Mo(110) slab with a p(2×1) array of O adatoms in threefold-coordinated hollows (½ monolayer), C atom (in C8H8O2Ru; bonded to O and Ru) of reacted tricarbonyl(1,3-cyclohexadiene)ruthenium (split into C8H8O2Ru (on Mo and O) and CO (on Mo)), adsorption density 0.89 nm⁻²
functional: PBEsol ΔSCF on r2SCAN+rVV10 geometries
remark: its lab check passed, but had no case like this; other products may be lower
core-level C 1s binding energy (from the Fermi level, calibrated to one measured line): 285.87 eV

Si0.5Ge0.5(100)-(2×1), with one H on each dimer atom, C atom (in C3H7O; bonded to H, O and 2 C) of reacted acetone (turned into C3H7O (with H from the slab, on Si)), coverage 0.82 per nm²
functional: PBEsol ΔSCF on r2SCAN+rVV10 geometries
remark: one random arrangement of the alloy; other products may be lower
core-level C 1s binding energy (from the vacuum level of the adsorbate-free surface, calibrated to one measured line): 290.91 eV

Rh(111) (clean surface), C atom (in CO; bonded to O, and to 3 Rh of the surface; one of 2 alike) of reacted Mo(CO)6 (split into C4MoO4 (on Rh) and 2 × CO (on Rh)), adsorption density 1.01 nm⁻²
functional: RPBE ΔSCF on r2SCAN+rVV10 geometries
remark: its lab check passed, but had no case like this; other products may be lower
core-level C 1s binding energy (from the Fermi level, calibrated to one measured line): 285.19 eV

AlN(10-10) with one NH2 on each surface Al atom and one H on each surface N atom, C atom (in C4H10Al; bonded to 3 H and C; one of 2 alike) of the adsorbed product of the step N-H* + AlEt3 → N-AlEt2* + C2H6, adsorption density 1.08 nm⁻²
functional: PBEsol ΔSCF on r2SCAN+rVV10 geometries
remark: its lab check passed, but had no case like this; the product may have lower forms
core-level C 1s binding energy (from the vacuum level of the adsorbate-free surface, calibrated to one measured line): 288.92 eV

α-cristobalite SiO2(101) with 4.9 F per nm², C atom (bonded to 3 H and N; one of 2 alike) of intact adsorbed SiMe3(NMe2), coverage 0.61 per nm²
functional: r2SCAN ΔSCF on r2SCAN+rVV10 geometries
remark: its lab check passed, but had no case like this
core-level C 1s binding energy (from the vacuum level of the adsorbate-free surface, calibrated to one measured line): 291.95 eV

gaseous tris(ethylcyclopentadienyl)yttrium (Y(EtCp)3), C atom (bonded to H, 2 C and Y; C-C 1.41 Å, C-Y 2.73 Å; one of 6 alike), in the isolated-molecule limit
functional: HSE06 ΔSCF on r2SCAN+rVV10 geometries
remark: its lab check passed, but lacked some of these elements
core-level C 1s binding energy (from the vacuum level, calibrated to one measured line): 289.30 eV
core-level C 1s binding-energy shift (relative to C bonded to 4 H in gaseous CH4): -1.54 eV

hydroxylated monoclinic HfO2(-111), with 2.3 terminal OH and 2.3 bridging OH per nm², C atom (bonded to 3 H and Al) of intact adsorbed AlMe3, coverage 0.76 per nm²
functional: HSE06 ΔSCF on r2SCAN+rVV10 geometries
remark: its lab check passed, but had no case like this
core-level C 1s binding energy (from the vacuum level of the adsorbate-free surface, calibrated to one measured line): 287.75 eV

NH2- and NH-covered beta-phase Si3N4(0001) (6.0 and 6.0 per nm², respectively), C atom (in C3H9AlNO; bonded to H, O and 2 C) of the adsorbed product of the step N-AlMe(OiPr)* + NH3 → N-Al(NH2)(OiPr)* + CH4 (earlier: AlMe2(OiPr) monomer binds at N-H and loses Me as CH4), adsorption density 0.67 nm⁻²
functional: r2SCAN ΔSCF on r2SCAN+rVV10 geometries
remark: its lab check passed, but had no case like this; the product may have lower forms
core-level C 1s binding energy (from the vacuum level of the adsorbate-free surface, calibrated to one measured line): 290.39 eV

gaseous formaldehyde (HCHO), C atom (bonded to 2 H and O), in the isolated-molecule limit
functional: HSE06 ΔSCF on r2SCAN+rVV10 geometries
core-level C 1s binding energy (from the vacuum level, calibrated to one measured line): 294.67 eV
core-level C 1s binding-energy shift (relative to C bonded to 4 H in gaseous CH4): 3.83 eV

bare Ir(111), C atom (bonded to O and 2 C, and to Ir of the surface; C-O 1.40 Å, C-C 1.44 to 1.52 Å, C-surface Ir 2.12 Å) of intact adsorbed hexafluoroacetylacetone (enol), coverage 0.98 per nm²
functional: r2SCAN ΔSCF on r2SCAN+rVV10 geometries
remark: its lab check passed, but had no case like this
core-level C 1s binding energy (from the Fermi level, calibrated to one measured line): 286.00 eV

gaseous methoxo(methyl)bis(methylcyclopentadienyl)zirconium (Zr(MeCp)2Me(OMe)), C atom (bonded to 3 H and Zr), in the isolated-molecule limit
functional: r2SCAN ΔSCF on r2SCAN+rVV10 geometries
remark: its lab check passed, but lacked some of these elements
core-level C 1s binding energy (from the vacuum level, calibrated to one measured line): 288.14 eV
core-level C 1s binding-energy shift (relative to C bonded to 4 H in gaseous CH4): -2.71 eV
initial-state part of the C 1s shift (relative to C bonded to 4 H in gaseous CH4): -1.06 eV
final-state (screening) part of the C 1s shift (relative to C bonded to 4 H in gaseous CH4): -1.65 eV

hydroxylated α-Al2O3(0001) (15.3 bridging OH/nm²), C atom (in a molecule with no bond to the surface; bonded to 2 H, O and C) of intact adsorbed EtOH, adsorption density 0.73 nm⁻²
functional: PBEsol ΔSCF on r2SCAN+rVV10 geometries
core-level C 1s binding energy (from the vacuum level of the adsorbate-free surface, calibrated to one measured line): 291.19 eV

bare W(110), C atom (bonded to 3 C and Ru; one of 2 alike) of intact adsorbed tricarbonyl(2,3-dimethylbutadiene)ruthenium, coverage 0.88 per nm²
functional: r2SCAN ΔSCF on r2SCAN+rVV10 geometries
remark: its lab check passed, but had no case like this; at best metastable, as a reacted form is lower; a charge-transfer final state, so the main line may lie higher
core-level C 1s binding energy (from the Fermi level, calibrated to one measured line): 284.96 eV

gaseous chlorodimethylindium (InMe2Cl), C atom (bonded to 3 H and In; one of 2 alike), in the isolated-molecule limit
functional: HSE06 ΔSCF on r2SCAN+rVV10 geometries
remark: its lab check passed, but lacked some of these elements
core-level C 1s binding energy (from the vacuum level, calibrated to one measured line): 290.13 eV
core-level C 1s binding-energy shift (relative to C bonded to 4 H in gaseous CH4): -0.71 eV

gaseous (3-aminopropyl)triethoxysilane (APTES), C atom (bonded to 2 H, N and C), isolated molecule
functional: RPBE ΔSCF on r2SCAN+rVV10 geometries
core-level C 1s binding energy (from the vacuum level, calibrated to one measured line): 290.87 eV
core-level C 1s binding-energy shift (relative to C bonded to 4 H in gaseous CH4): 0.03 eV

pristine RuAl (110) facet, C atom (in C2H5Zn; bonded to 2 H, C and Zn) of reacted ZnEt2 (split into C2H5Zn (on Ru) and C2H5 (on Ru)), adsorption density 1.00 nm⁻²
functional: RPBE ΔSCF on r2SCAN+rVV10 geometries
remark: its lab check passed, but had no case like this; other products may be lower
core-level C 1s binding energy (from the Fermi level, calibrated to one measured line): 283.27 eV

(2×2)-O/Ru(0001) (0.25 ML, hcp hollow), C atom (bonded to 2 H and 2 C; 1.5 Å above the adsorbate-free surface's top heavy atom) of intact adsorbed butanal, adsorption density 0.99 nm⁻²
functional: PBEsol ΔSCF on r2SCAN+rVV10 geometries
remark: its lab check passed, but had no case like this
core-level C 1s binding energy (from the Fermi level, calibrated to one measured line): 284.28 eV

(001)-oriented anatase TiO2 after surface hydroxylation (4.7 × 10¹⁴ terminal OH groups/cm²), C atom (in C11H24HfN3; bonded to 3 H and N; one of 6 alike) of reacted HfCp(NMe2)3 (turned into C11H24HfN3 (with H from the slab, on O)), adsorption density 0.78 nm⁻²
functional: r2SCAN ΔSCF on r2SCAN+rVV10 geometries
remark: its lab check passed, but had no case like this; the real surface's full reconstruction is left out; other products may be lower
core-level C 1s binding energy (from the vacuum level of the adsorbate-free surface, calibrated to one measured line): 290.58 eV

clean CoSi2(111) with the surface stacking sequence Si/Co/Si, C atom (in C2H5; bonded to 2 H and C, and to Si of the surface; one of 2 alike) of reacted AlEt3 (split into C2H5Al (on Co and Si) and 2 × C2H5 (on Si)), adsorption density 0.91 nm⁻²
functional: RPBE ΔSCF on r2SCAN+rVV10 geometries
remark: its lab check passed, but had no case like this; other products may be lower
core-level C 1s binding energy (from the Fermi level, calibrated to one measured line): 283.46 eV

clean C54 TiSi2(001) surface, C atom (bonded to H and 3 F) of intact adsorbed CHF3, adsorption density 0.64 nm⁻²
functional: PBEsol ΔSCF on r2SCAN+rVV10 geometries
remark: its lab check passed, but had no case like this; the thin slab distorts; the surface is metastable, as it has a lower form
core-level C 1s binding energy (from the Fermi level, calibrated to one measured line): 292.29 eV

Si(100)-(2×1) with two H atoms per dimer, one at each end, C atom (in C6H18N3Sn; bonded to 3 H and N; one of 6 alike) of the adsorbed product of the step Si-H* + Sn(NMe2)4 → Si-Sn(NMe2)3* + HNMe2, adsorption density 0.85 nm⁻²
functional: PBEsol ΔSCF on r2SCAN+rVV10 geometries
remark: its lab check passed, but had no case like this; the product may have lower forms
core-level C 1s binding energy (from the vacuum level of the adsorbate-free surface, calibrated to one measured line): 289.83 eV

gaseous tetrakis(ethylmethylamido)tin (Sn(NEtMe)4), C atom (bonded to 3 H and N; one of 4 alike), isolated molecule
functional: r2SCAN ΔSCF on r2SCAN+rVV10 geometries
core-level C 1s binding energy (from the vacuum level, calibrated to one measured line): 290.84 eV
core-level C 1s binding-energy shift (relative to C bonded to 4 H in gaseous CH4): 0.00 eV
initial-state part of the C 1s shift (relative to C bonded to 4 H in gaseous CH4): 0.98 eV
final-state (screening) part of the C 1s shift (relative to C bonded to 4 H in gaseous CH4): -0.98 eV

gaseous trimethylindium (InMe3), C atom (bonded to 3 H and In; one of 3 alike), isolated molecule
functional: HSE06 ΔSCF on r2SCAN+rVV10 geometries
remark: its lab check passed, but lacked some of these elements
core-level C 1s binding energy (from the vacuum level, calibrated to one measured line): 289.39 eV
core-level C 1s binding-energy shift (relative to C bonded to 4 H in gaseous CH4): -1.45 eV

hydroxylated (-111) surface of monoclinic ZrO2 with 4.5 bridging OH groups per nm², C atom (bonded to 3 H and O) of intact adsorbed MeOH, adsorption density 0.75 nm⁻²
functional: PBEsol ΔSCF on r2SCAN+rVV10 geometries
remark: its lab check passed, but had no case like this; a bond of the surface opens
core-level C 1s binding energy (from the vacuum level of the adsorbate-free surface, calibrated to one measured line): 291.16 eV